Calculated properties

formula; system; method; remark; result
a-InGaZnO (In:Ga:Zn = 1:1:4); "nearest metal to an H on metal at an O vacancy holding one H (charge -1; with two electrons trapped on metals)"; r²SCAN; "such values missed their lab check; a learned potential made the glass; most sites may ionize in a larger cell; some sites include a lasting rearrangement of the glass; most sites are probably less stable than at charge +1"; "size of the quadrupole coupling C_Q of ⁷¹Ga (mean over 5 sites where that is Ga) 14.0 MHz; size of the quadrupole coupling C_Q of ⁷¹Ga (lowest of 5 sites where that is Ga) 7.1 MHz; size of the quadrupole coupling C_Q of ⁷¹Ga (highest of 5 sites where that is Ga) 24.1 MHz; scatter (1σ) of the size of the quadrupole coupling C_Q of ⁷¹Ga (over 5 sites where that is Ga) 6.2 MHz"
amorphous In-Ga oxide (In:Ga = 1:5); "O atom (bonded to 3 Ga; 2.62 Å from the defect) at interstitial H (charge -1; as a hydroxyl; nearest metals Ga at 2.3 Å, Ga at 2.5 Å, Ga at 2.6 Å, Ga at 2.7 Å and Ga at 2.7 Å)"; r²SCAN; "such values missed their lab check; a learned potential made the glass; metals trap two of the electrons, and in HSE06 such forms are almost never as stable as charge +1; includes a lasting rearrangement of the glass"; "quadrupole coupling C_Q of ¹⁷O 7.38 MHz; field-gradient asymmetry η 0.20"
hydroxylated (111) surface of bixbyite-type Y₂O₃, bearing 3.1 bridging OH groups per square nanometre; "reaction O-H* + Si2Cl6 → O-Si(SiCl3)Cl2* + HCl (first ligand exchange; SiCl3 = trichlorosilyl), 1.94 nm² cell"; ωB97M-V//r2SCAN+rVV10; "not checked against measurements; other bonds change too"; "reaction energy (from the separated reactants to the separated products) -2.19 eV; reaction energy (from the separated reactants to the adsorbed products, before desorption) -2.51 eV; desorption energy of the gaseous product 0.33 eV"
clean GaN(0001̄) with a 2×2 Ga-adatom reconstruction; "reaction B(C2H5)3(g) → B(C2H5)2* + C2H5* (dissociative adsorption; B(C2H5)2 goes to the N rest atom and C2H5 to the Ga adatom) at an adatom and the nearest rest atom (bare Ga and bare N), 1.05 nm² cell"; rev-vdW-DF2//r2SCAN+rVV10; r2SCAN+rVV10 missed its lab check on barriers; "activation barrier (from the adsorbed state) 0.44 eV; transition-state energy (relative to the separated reactants) -0.49 eV; reverse barrier 2.34 eV; overall barrier (largest rise from any state to a later one) 0.44 eV"